Simulation summary

formula; case; functional; remark; result
H_i in amorphous InGaZnO4 with a low mass density of 5.24 g/cm³; charge +1, as a hydroxyl whose O is bonded to Zn at 2.00 Å, Zn at 2.06 Å, Zn at 2.11 Å, with the next O 1.75 Å from H; r²SCAN; "a learned potential made the glass; this method's wavenumbers just missed their lab check"; "harmonic O-H stretching frequency 3266 cm⁻¹; d_O-H 0.988 Å; q_Bader(H) 0.61 e"
amorphous SiO2 surface with an OH density of 4.1 nm⁻²; "reaction O-H* + Ru(tmm)(CO)3 → O-Ru(CO)3(tmm·H)* (Ru(tmm)(CO)3 = tricarbonyl(trimethylenemethane)ruthenium) at a full inhibitor layer of (dimethylamino)trimethylsilane (bound by SiMe3(NMe2) + H* → SiC3H9* + C2H7N; 2.8 per nm²), 1.45 nm² cell"; rev-vdW-DF2//r²SCAN+rVV10; "not checked against measurements; one patch of a glass that a learned potential made; the slab has a lower form"; energy of the adsorbed products relative to the separated reactants 1.86 eV